an adatom of N on free-standing monolayer 1T-SnSe2 | HSE06 hybrid DFT (remark: the defect holds the carrier little better than the perfect sheet does; the same atoms are lower as another defect; such values missed their lab check) | E(+1/+2) - E_VBM: -0.05 eV | E_CBM - E(+1/+2): 1.57 eV | (+2/+1) transition level referenced to vacuum: -6.63 eV
wurtzite ZnO (P63mc), N on O's site next to interstitial H, net spin 1 μB at charge +3 and 0 μB at charge +2 | r2SCAN meta-GGA (remark: one charge is never the lowest (negative U); the pair isn't bound at some charges; one charge would lose its carrier to a band; this method missed its lab check) | E(+2/+3) - E_VBM: -0.50 eV | E_CBM - E(+2/+3): 1.76 eV
monoclinic ZrO2 (P21/c), N on O's site next to N on O's site, in its lowest form at each charge | HSE06 hybrid DFT (remark: not checked against measurements) | E(+3/+4) - E_VBM: 1.55 eV | pressure coefficient of ε(+4/+3) − EV: -27 meV/GPa | shift per unit pressure of the (+4/+3) trap depth measured from the conduction band edge, EC − ET: 23 meV/GPa
Sb interstitial in a-AlN, average of the lowest-energy sites of the cells | r2SCAN+rVV10 on r2SCAN geometries (remark: not checked against measurements; a learned potential made the glass; charge or spin leaves the guest in some cells) | E(0/+1) - E_VBM: 2.08 eV | E(−1/0) - E_VBM: 2.12 eV
HfZrO4 (P21), Ti on Hf's site, an ordered alloy | r2SCAN with HSE06 band edges (remark: less sure for a partly filled d or f shell; a charge may not be stable; the carriers may be the host's own; the host's gap may be too narrow; this method missed its lab check) | E(−4/−2) - E_VBM: 5.55 eV | E_CBM - E(−4/−2): 0.16 eV
MgAl2O4 spinel (Fd-3m), interstitial P | DD-RSH-CAM (remark: a lower state may be missing; the host's gap may be too wide; this method missed its lab check) | E(−1/0) - E_VBM: 6.47 eV | E_CBM - E(−1/0): 2.76 eV
YAG (YAG), substitutional rhenium impurity at the aluminum site, site 16a, first coordination shell 6 × O, average site–O distance 1.92 Å | r2SCAN with HSE06 band edges (remark: spin-orbit coupling matters here, and is left out; less sure for a partly filled d or f shell; a charge may not be stable; the host's gap may be too narrow) | E(−1/0) - E_VBM: 5.47 eV | E_CBM - E(−1/0): 0.78 eV | E(−2/−1) - E_VBM: 5.66 eV | E_CBM - E(−2/−1): 0.60 eV
2H-aluminum nitride, substitutional beryllium impurity at the aluminum site paired with a substitutional carbon impurity at the nitrogen site, global-minimum configuration found for each charge state | r2SCAN meta-GGA (remark: not checked against measurements) | E(−1/0) - E_VBM: 1.23 eV | pressure coefficient of ε(0/-1) − EV: -2 meV/GPa | shift per unit pressure of the (0/-1) trap depth measured from the conduction band edge, EC − ET: 45 meV/GPa